| Formula | Space group | Case | Functional | Lowest optical phonon at the zone centre (negative if imaginary) [cm⁻¹] |
|---|---|---|---|---|
| hcp Mg | #194 | -2.4% biaxial strain in (11-20), no Poisson relaxation | EAM (force field) | 111.7 |